Calculated properties

rev-vdW-DF2 gives SiCl4 on Si-terminated NiSi2(111) with 5.2 Cl atoms per nm² preadsorbed (1.15 nm² of surface per periodic cell) a longest intra-adsorbate Cl-Si bond length of 2.04 Å.
rev-vdW-DF2 gives SiHCl3 adsorbate on RuSi(110) in the CsCl structure, terminated by both Ru and Si, carrying 12.3 preadsorbed F per nm² (0.97 nm² of surface per periodic cell) (remark: the surface itself rearranges; the layer rearranges into a lower form than its reference; may include a further rebuilding of the surface) a longest intra-adsorbate Cl-Si bond length of 2.08 Å and a Si–H bond distance in the adsorbate of 1.47 Å.
rev-vdW-DF2 gives SiCl4 on Si-terminated TaSi2(10-12) with 15.7 F atoms per nm² preadsorbed (1.53 nm² of surface per periodic cell) (remark: the surface itself rearranges; the layer rearranges into a lower form than its reference; the layer has a lower arrangement that the search missed; the search may have missed a lower arrangement of the layer; may include a further rebuilding of the surface) a longest intra-adsorbate Cl-Si bond length of 2.04 Å.
rev-vdW-DF2 gives SiH2Cl2 adsorbed on Si-terminated CoSi2(111) precovered with 1.3 iPr-amd per nm² (1.49 nm² cell, iPr-amd: N,N'-diisopropylacetamidinate) a longest intra-adsorbate Cl-Si bond length of 2.06 Å and a Si–H bond distance in the adsorbate of 1.48 Å.